Computed values

According to r2SCAN+U, Li2LaNiO4 (I-42m) has a density of 4.99 g/cm³ and an energy above competing phases of 102 meV/atom.

According to r2SCAN+rVV10, demicheleite-(I) (BiSI) (Pnma) has a density of 6.60 g/cm³, an energy above competing phases of -21 meV/atom and a cohesive energy of 2.86 eV/atom. In the lab, it shows a density of 6.75 g/cm³ (paraelectric phase I, X-ray density).

At the r²SCAN level, nickel(III) phosphate (P3_121, No. 152) shows a density of 3.32 g/cm³ and a cohesive energy of 4.94 eV/atom.

According to r²SCAN, LaAuZnGe (Cmcm, No. 63) has a density of 9.00 g/cm³, an energy above competing phases of 45 meV/atom, a cohesive energy of 3.89 eV/atom and a states at Fermi level of 0.60 per eV per atom.